Computed values

half-Heusler MgPdSb by DFT (r2SCAN) -> E_form -0.67 eV/atom
GaAl2As3 [Cmc21] by DFT (r2SCAN) -> average electron effective mass 0.21 mₑ
B2 cobalt aluminide by MS-B86bl -> D(E) averaged from about 0.4 eV below to about 0.4 eV above E_F 0.460 states/eV per atom
K3RbGe2As4 [Cm], +1% uniaxial strain along [100] by DFT-PBEsol -> cell volume per atom 31.1 Å^3/atom
Ba2IrNiO6 [Fm-3m, No. 225], +1% biaxial strain in the (001) plane by hybrid DFT (HSE06) -> largest local spin magnetic moment μ_spin 1.793 μ_B, strain energy E_s 1.714 meV/atom
TiCrC2 [R3m, No. 160] by DFT-PBEsol -> E_form -0.46 eV/atom
YCo4Ga [F-43m, No. 216] by DFT-PBEsol -> cell volume per atom 13.2 Å^3/atom
WMoSiGe3 [Cm], -1% uniaxial strain along [100] by hybrid DFT (HSE06) -> cell volume per atom 14.4 Å^3/atom